Simulation summary

With r2SCAN, we obtain for an O atom (bonded to 3 Ga at 1.90 to 1.92 Å) in a-InGaZnO4 (cooling rate 3 K/ps) (quenched sample no. 2, free of defects) (remark: such values missed their lab check; a learned potential made the glass) a C_Q (e²qQ/h) of ¹⁷O of 6.29 MHz and a ηQ of 0.48.
With r2SCAN, we obtain for an O atom (bonded to 4 Ga; 3.64 Å from the defect) at interstitial H (charge -1; as a hydroxyl; nearest metals Ga at 2.4 Å, Ga at 2.4 Å, Ga at 2.5 Å, Ga at 2.5 Å and Ga at 2.6 Å) in amorphous Ga-Zn-O with Ga:Zn = 2:1 (remark: such values missed their lab check; a learned potential made the glass; metals trap two of the electrons, and in HSE06 such forms are almost never as stable as charge +1) a C_Q (e²qQ/h) of ¹⁷O of 4.25 MHz and a ηQ of 0.49.
With r2SCAN, we obtain for an O atom (neighbours Ga at 1.98 Å (which has 5 O), In at 2.18 Å (6 O), In at 2.24 Å (6 O), In at 2.45 Å (4 O); 3.63 Å from the defect) at an O vacancy holding one H (charge -1; as H on metal; the missing O was bonded to 3 In; nearest metals In at 1.7 Å, In at 1.9 Å, In at 2.4 Å, Ga at 3.4 Å and In at 3.4 Å) in amorphous In-Ga oxide (In:Ga = 1:1) (remark: such values missed their lab check; a learned potential made the glass; metals trap two of the electrons, and in HSE06 such forms are almost never as stable as charge +1) a C_Q (e²qQ/h) of ¹⁷O of 2.26 MHz and a ηQ of 0.16.
Calculations on an O atom (bonded to 1 In, 1 Ga and 1 Zn; 3.16 Å from the defect) at interstitial H (charge -1; as H on metal; nearest metals Ga at 1.6 Å, Ga at 2.5 Å, Zn at 2.8 Å, Zn at 2.9 Å and Zn at 3.4 Å) in amorphous 1:3:2 indium-gallium-zinc oxide with r2SCAN (remark: such values missed their lab check; a learned potential made the glass; usually not the lowest form at this charge; includes a lasting rearrangement of the glass) yield a C_Q (e²qQ/h) of ¹⁷O of 5.76 MHz and a ηQ of 0.34.
Calculations on an O atom (bonded to 1 In and 2 Ga; 3.41 Å from the defect) at an O vacancy holding one H (charge -1; as H on metal; the missing O was bonded to 2 In and 2 Zn; nearest metals Zn at 2.0 Å, Zn at 2.1 Å, In at 2.1 Å, In at 2.3 Å and In at 3.7 Å) in amorphous 5:1:6 indium-gallium-zinc oxide with LAK on r²SCAN geometries (remark: such values missed their lab check; a learned potential made the glass; metals trap two of the electrons, and in HSE06 such forms are almost never as stable as charge +1; includes a lasting rearrangement of the glass) yield a C_Q (e²qQ/h) of ¹⁷O of 5.48 MHz.
With r2SCAN, we obtain for an O atom (bonded to 3 Ga at 1.86 to 2.16 Å) in non-crystalline Ga2O3 (quenched sample no. 4, free of defects) (remark: such values missed their lab check; a learned potential made the glass) a C_Q (e²qQ/h) of ¹⁷O of 3.39 MHz and a ηQ of 0.30.
With r2SCAN, we obtain for an O atom (bonded to 4 In at 2.10 to 2.36 Å) in non-crystalline In2O3 (quenched sample no. 4, free of defects) (remark: such values missed their lab check; a learned potential made the glass) a C_Q (e²qQ/h) of ¹⁷O of 2.55 MHz and a ηQ of 0.25.
With HSE06 on r²SCAN geometries, we obtain for an O atom (bonded to 4 In at 2.10 to 2.30 Å) in amorphous In-Ga-O with In:Ga = 3:1 (quenched sample no. 3, free of defects) (remark: such values missed their lab check; a learned potential made the glass) a C_Q (e²qQ/h) of ¹⁷O of 2.78 MHz.
Calculations on an O atom (bonded to 2 In and 2 Zn at 1.91 to 2.16 Å) in amorphous 4:2:3 indium-gallium-zinc oxide (quenched sample no. 4, free of defects) with r2SCAN (remark: such values missed their lab check; a learned potential made the glass) yield a C_Q (e²qQ/h) of ¹⁷O of -1.66 MHz and a ηQ of 0.56.
With LAK on r²SCAN geometries, we obtain for an O atom (bonded to 2 Ga and 2 Zn; to 2 Ga and 1 Zn without the defect; 3.24 Å from the defect) at an O vacancy (charge 0; the missing O was bonded to 1 In and 2 Ga; nearest metals Ga at 1.5 Å, Ga at 1.6 Å, In at 2.3 Å, Zn at 3.1 Å and Ga at 3.4 Å) in amorphous 1:1:2 indium-gallium-zinc oxide (remark: such values missed their lab check; a learned potential made the glass) a C_Q (e²qQ/h) of ¹⁷O of 2.96 MHz.
Calculations on an O atom (bonded to 2 In and 1 Ga; 1.96 Å from the defect) at interstitial H (charge -1; as a hydroxyl; nearest metals In at 2.6 Å, Ga at 2.7 Å, In at 2.7 Å, In at 3.1 Å and Zn at 3.2 Å) in amorphous 10:1:1 indium-gallium-zinc oxide with HSE06 on r²SCAN geometries (remark: such values missed their lab check; a learned potential made the glass; metals trap two of the electrons, and in HSE06 such forms are almost never as stable as charge +1; includes a lasting rearrangement of the glass) yield a C_Q (e²qQ/h) of ¹⁷O of 3.69 MHz.
Calculations on an O atom (bonded to 1 In, 1 Ga and 2 Zn; 3.15 Å from the defect) at interstitial H (charge +1; as a hydroxyl; nearest metals Zn at 2.4 Å, Zn at 2.5 Å, Zn at 2.6 Å, Zn at 2.8 Å and Zn at 2.9 Å) in amorphous In-Ga-Zn oxide (In:Ga:Zn = 1:3:6) with r2SCAN (remark: such values missed their lab check; a learned potential made the glass; includes a lasting rearrangement of the glass) yield a C_Q (e²qQ/h) of ¹⁷O of 4.77 MHz and a ηQ of 0.55.
With HSE06 on r²SCAN geometries, we obtain for an O atom (bonded to 4 In at 2.10 to 2.28 Å) in amorphous In-Ga-Zn oxide (In:Ga:Zn = 2:1:2) (defect-free, quenched sample 2) (remark: such values missed their lab check; a learned potential made the glass) a C_Q (e²qQ/h) of ¹⁷O of -1.00 MHz.
With r2SCAN, we obtain for an O atom (bonded to 3 In and 1 Zn at 2.05 to 2.29 Å) in amorphous In-Ga-Zn oxide (In:Ga:Zn = 2:1:1) (defect-free, quenched sample 3) (remark: such values missed their lab check; a learned potential made the glass) a C_Q (e²qQ/h) of ¹⁷O of -2.83 MHz and a ηQ of 0.80.
Calculations on an O atom (bonded to 3 In and 2 Zn; 2.98 Å from the defect) at interstitial H (charge -1; as a hydroxyl; nearest metals Zn at 2.4 Å, Zn at 2.5 Å, In at 2.6 Å, In at 2.6 Å and In at 2.8 Å) in amorphous In-Zn-O with In:Zn = 1:2 with r2SCAN (remark: such values missed their lab check; a learned potential made the glass; it may ionize in a larger cell; metals trap two of the electrons, and in HSE06 such forms are almost never as stable as charge +1; includes a lasting rearrangement of the glass) yield a C_Q (e²qQ/h) of ¹⁷O of -2.03 MHz and a ηQ of 0.37.
Calculations on an O atom (bonded to 1 In and 2 Ga; 3.64 Å from the defect) at interstitial H (charge -1; as a hydroxyl; nearest metals Ga at 2.3 Å, Zn at 2.3 Å, In at 2.6 Å, Ga at 2.8 Å and Ga at 3.0 Å) in amorphous 1:2:1 indium-gallium-zinc oxide with r2SCAN (remark: such values missed their lab check; a learned potential made the glass; it may ionize in a larger cell; metals trap two of the electrons, and in HSE06 such forms are almost never as stable as charge +1) yield a C_Q (e²qQ/h) of ¹⁷O of 3.78 MHz and a ηQ of 0.85.
With HSE06 on r²SCAN geometries, we obtain for an O atom (bonded to 2 Ga and 2 Zn; 3.14 Å from the defect) at an O vacancy (charge 0; the missing O was bonded to 2 Ga and 1 Zn; nearest metals Ga at 1.5 Å, Ga at 1.6 Å, Zn at 2.0 Å, Zn at 2.7 Å and Zn at 3.6 Å) in amorphous Ga-Zn-O with Ga:Zn = 1:2 (remark: such values missed their lab check; a learned potential made the glass; the sign means little, as η is near 1) a C_Q (e²qQ/h) of ¹⁷O of -1.65 MHz.
With r2SCAN, we obtain for an O atom (bonded to 2 In and 2 Zn; 2.95 Å from the defect) at interstitial H (charge +1; as a hydroxyl; nearest metals Zn at 2.5 Å, Zn at 2.6 Å, Ga at 2.7 Å, In at 2.7 Å and In at 2.9 Å) in amorphous 2:2:1 indium-gallium-zinc oxide (remark: such values missed their lab check; a learned potential made the glass) a C_Q (e²qQ/h) of ¹⁷O of -2.92 MHz and a ηQ of 0.83.
With HSE06 on r²SCAN geometries, we obtain for an O atom (bonded to 1 In and 3 Zn; 3.28 Å from the defect) at an O vacancy holding two H (charge 0; as two H on metals; the missing O was bonded to 1 In and 3 Zn; nearest metals Zn at 2.1 Å, Zn at 2.1 Å, Zn at 2.3 Å, In at 2.3 Å and Zn at 3.2 Å) in amorphous In-Zn-O with In:Zn = 1:3 (remark: such values missed their lab check; a learned potential made the glass; the sign means little, as η is near 1) a C_Q (e²qQ/h) of ¹⁷O of 1.27 MHz.
Calculations on an O atom (bonded to 3 In and 1 Zn; 3.46 Å from the defect) at interstitial H (charge -1; as H on metal; nearest metals Zn at 1.6 Å, Zn at 1.8 Å, In at 2.9 Å, Zn at 3.0 Å and In at 3.3 Å) in amorphous 1:1:4 indium-gallium-zinc oxide with r2SCAN (remark: such values missed their lab check; a learned potential made the glass; usually not the lowest form at this charge) yield a C_Q (e²qQ/h) of ¹⁷O of -2.45 MHz and a ηQ of 0.89.
Calculations on an O atom (bonded to 2 Ga and 1 Zn; 3.12 Å from the defect) at interstitial H (charge -1; as H on metal; nearest metals Zn at 1.7 Å, Ga at 1.7 Å, Zn at 3.1 Å, Ga at 3.2 Å and Zn at 3.2 Å) in amorphous Ga-Zn oxide (Ga:Zn = 5:1) with r2SCAN (remark: such values missed their lab check; a learned potential made the glass; usually not the lowest form at this charge; includes a lasting rearrangement of the glass) yield a C_Q (e²qQ/h) of ¹⁷O of 5.64 MHz and a ηQ of 0.35.
With HSE06 on r²SCAN geometries, we obtain for an O atom (bonded to 2 In, 1 Ga and 1 Zn; 3.46 Å from the defect) at interstitial H (charge -1; as a hydroxyl; nearest metals Zn at 2.4 Å, Zn at 2.5 Å, In at 2.5 Å, In at 2.9 Å and In at 3.3 Å) in amorphous 5:1:3 indium-gallium-zinc oxide (remark: such values missed their lab check; a learned potential made the glass; it may ionize in a larger cell; metals trap two of the electrons, and in HSE06 such forms are almost never as stable as charge +1; includes a lasting rearrangement of the glass) a C_Q (e²qQ/h) of ¹⁷O of 2.51 MHz.
Calculations on an O atom (bonded to 4 In; 2.83 Å from the defect) at an O vacancy holding one H (charge +1; as H on metal; the missing O was bonded to 4 In; nearest metals In at 2.0 Å, In at 2.1 Å, In at 2.2 Å, In at 2.8 Å and In at 3.7 Å) in amorphous 4:1:1 indium-gallium-zinc oxide with LAK on r²SCAN geometries (remark: such values missed their lab check; a learned potential made the glass) yield a C_Q (e²qQ/h) of ¹⁷O of 1.35 MHz.
Calculations on an O atom (bonded to 1 In, 1 Ga and 1 Zn; to 2 In, 1 Ga and 1 Zn without the defect; 2.42 Å from the defect) at an O vacancy (charge 0; the missing O was bonded to 2 In and 1 Ga; nearest metals In at 1.5 Å, In at 1.6 Å, Ga at 2.9 Å, Ga at 3.1 Å and In at 3.4 Å) in amorphous 3:1:2 indium-gallium-zinc oxide with HSE06 on r²SCAN geometries (remark: such values missed their lab check; a learned potential made the glass; it may ionize in a larger cell; includes a lasting rearrangement of the glass) yield a C_Q (e²qQ/h) of ¹⁷O of 5.01 MHz.